| formula | theory | remark | further energy gain over its best ordinary site (at a site where it displaces an atom of the sheet, at coarser settings) [eV] |
|---|---|---|---|
| one P atom on suspended single-layer 1H-MoS2 with one upper-face S replaced by O | r2SCAN+rVV10 | not checked against measurements | 1.76 |